DFT results

Formula	Symmetry	Case	Functional	Cell volume per atom [A^3/atom]
Hf₂RhCu₃	No. 99	external pressure of 16 GPa	PBEsol	13.8